Computed values

| formula | space group | system | theory | surface formation energy [J m-2] |
|---|---|---|---|---|
| In4Au3Sb2 | Immm, no. 71 | (100) surface plane, thickness t = 9.3 Å | r2SCAN | 0.48 |